{"formula": "Nb2CSe2", "sg": "R-3m, no. 166", "case": "+2% (0001) biaxial strain, out-of-plane dimension fixed", "xc": "rev-vdW-DF2", "strain energy [meV atom⁻¹]": 12.05, "direction-averaged in-plane stress σ_ip (positive for tension) [GPa]": 5.470}
{"formula": "Ta2Os", "sg": "P-3m1", "xc": "LDA", "mean density of states in a window of roughly ±0.2 eV centred on E_F [states/eV per atom]": 0.638, "average v_F [10⁵ m/s]": 5.324}